Computed values

| Crystal | System | Theory | Bader charge of Ge (mean over 3 atoms 3.0 Å from the defect's centre) [e] | Bader charge of Ge (mean over 3 atoms 3.3 Å from the defect's centre) [e] | Bader charge of Ge (mean over 5 atoms 4.2 Å from the defect's centre) [e] | Bader charge of Ge (mean over 2 atoms 4.3 Å from the defect's centre) [e] | Bader charge of Ge (mean over 3 atoms 5.0 Å from the defect's centre) [e] | Bader charge of Ge (mean over 3 atoms 5.2 Å from the defect's centre) [e] |
|---|---|---|---|---|---|---|---|---|
| germanium | Si_Ge-Sb_Ge pair, defect charge +1, lattice constants taken from experiment | r2SCAN | -0.07 | 0.00 | 0.01 | 0.01 | 0.00 | 0.01 |